monoclinic Be2Zn2Te3S in Pm, #6
functional: SG4
remark: doubtful
static relative permittivity: 10.5

gamma-tellurium(IV) oxide
functional: PBEsol
static relative permittivity: 17.5
expt.: TeO2 (P41212): static permittivity 23.4 (single crystal, 298 K)